Calculated properties

compound, system, method, remark, result
"CH2F2 on the Si(100)-(2×1):H surface, one H on every dimer atom", associative (non-dissociative) adsorption at 0.85 nm⁻², r²SCAN+rVV10, -, "min. nonbonded d(F···Si), F in adsorbate, Si in surface 3.27 Å; largest change in C-F bond length on adsorption 0.008 Å; largest change in C-H bond length on adsorption -0.001 Å"
clean Si-Co-Si trilayer-terminated CoSi2(111) with adsorbed SF6, associative (non-dissociative) adsorption at 0.91 nm⁻², r²SCAN+rVV10, "at best metastable, as a reacted form is lower in r2SCAN+rVV10", "min. nonbonded d(F···Si), F in adsorbate, Si in surface 3.60 Å; largest change in S-F bond length on adsorption 0.002 Å"